{"compound": "GaAs (gallium arsenide)", "system": "B_Ga–Vac_As center, charge 0, spin 1/2, about Cs symmetry, nucleus: As with 4 Ga at 2.44 to 2.50 Å, 6.59 Å from the atom with the most spin, mean of 2 alike", "method": "DD-PBE0 on HSE06 geometries", "remark": "this charge is never the stable one; the isotropic part lacks core polarization", "⁷⁵As isotropic hfcc [MHz]": 53.4, "b(⁷⁵As) (anisotropic hf term, A∥ = a + 2b) [MHz]": 1.48}
{"compound": "wurtzite GaN", "space_group": "P63mc", "system": "As on N's site next to Ca on Ga's site, charge 0, spin 1/2, about C3v symmetry, nucleus: As with 3 Ga at 2.28 Å and 1 Ca at 2.63 Å, part of the defect and with the most spin", "method": "r2SCAN on HSE06 geometries", "remark": "the isotropic part lacks core polarization; in a test radical the isotropic part was over 25% off the all-electron value", "⁷⁵As isotropic hfcc [MHz]": 14.6, "b(⁷⁵As) (anisotropic hf term, A∥ = a + 2b) [MHz]": 222}
{"compound": "GaP (gallium phosphide)", "system": "As_Ga center, charge -1, spin 1/2, about C3v symmetry, nucleus: As with 3 P at 2.40 to 2.42 Å, part of the defect and with the most spin", "method": "hybrid DFT (HSE06)", "remark": "the isotropic part lacks core polarization; in a test radical the isotropic part was over 25% off the all-electron value", "⁷⁵As isotropic hfcc [MHz]": 1618, "b(⁷⁵As) (anisotropic hf term, A∥ = a + 2b) [MHz]": 114}